Task: estimate the DFT-LDA result for NbO8TaV2 [C2/m] (+3% biaxial strain in the (100) plane).
Answer: longest O bond length in the first coordination shell 2.014 Å and out-of-plane strain ε⊥ for the (100) orientation -4.106 %